First-principles data

Task: estimate the optB88-vdW//rev-vdW-DF2 result for NH₃(ads) → NH₂(ads) + H(ads) on Mo(321) at an I precoverage of 6.3 nm⁻² (1.11 nm² cell) (remark: the same calculation in rev-vdW-DF2 missed its lab check on clean surfaces' barriers; the barrier may be too high, as the path starts above the reactants' lowest state; the layer rearranges into a higher form than its reference, and a lower one may exist; any barrier to entering the layer is left out).
Answer: Ea,app (from the gas-phase reactant) 0.17 eV

Task: estimate the RPBE//rev-vdW-DF2 result for the reaction Ir(cod)(Cp)* → Ir(cyclo[CCH2CH2CHCHCH2CH2CH])(Cp)* + H* on Ir(211) precovered with 7.7 NH per nm² (1.82 nm² cell, cod: 1,5-cyclooctadiene) (remark: any barrier to entering the layer is left out; the top lies below the separated reactants or products).
Answer: Ea,app (from the gas-phase reactant) 2.09 eV

Q: What does r2SCAN+rVV10//rev-vdW-DF2 give for the reaction HCOOH* → HCOO* + H* on Ru(0001) precovered with 1.3 hfac per nm² (1.59 nm² cell, hfac: hexafluoroacetylacetonate) (remark: the same calculation in rev-vdW-DF2 missed its lab check on clean surfaces' barriers; any barrier to entering the layer is left out)?
A: The Ea,app (from the gas-phase reactant) is -0.78 eV.

Task: estimate the optB88-vdW//rev-vdW-DF2 result for the surface reaction (CH₃)₂NNH₂_ads → CH₃N(CH₂)NH₂_ads + H_ads on Rh(111) with 3.0 × 10¹⁴ cm⁻² of preadsorbed CH₂CHCH₂ (1.01 nm² cell) (remark: the same calculation in rev-vdW-DF2 missed its lab check on clean surfaces' barriers; the barrier may be too high, as the path starts above the reactants' lowest state; the layer rearranges into a higher form than its reference, and a lower one may exist; any barrier to entering the layer is left out).
Answer: Ea,app (from the gas-phase reactant) 0.11 eV